Compound & Symmetry & Method & Result \\
\hline
monoclinic lead(II) thiocyanate & C2/c, monoclinic & r2SCAN+rVV10 & Pb root mean square displacement (1D RMSD) at 0 K 0.041 Å; C root mean square displacement (1D RMSD) at 0 K 0.068 Å; N root mean square displacement (1D RMSD) at 0 K 0.075 Å; S root mean square displacement (1D RMSD) at 0 K 0.069 Å \\
tetragonal BeCN2 & I-42d, tetragonal & r2SCAN & Be root mean square displacement (1D RMSD) at 0 K 0.063 Å; C root mean square displacement (1D RMSD) at 0 K 0.054 Å; N root mean square displacement (1D RMSD) at 0 K 0.057 Å \\
Sr2TeF2 & I4/mmm & r2SCAN & Sr root mean square displacement (1D RMSD) at 0 K 0.043 Å; Te root mean square displacement (1D RMSD) at 0 K 0.041 Å; F root mean square displacement (1D RMSD) at 0 K 0.063 Å \\
tetragonal Ca5Si3 & I4/mcm, tetragonal & r2SCAN & Ca root mean square displacement (1D RMSD) at 0 K 0.055 Å; Si root mean square displacement (1D RMSD) at 0 K 0.057 Å \\